Computed values

| Formula | Symmetry | Functional | Computed band gap [eV] |
|---|---|---|---|
| tetragonal Zn9AgRu2 | P4/mmm | r²SCAN | 0.00 |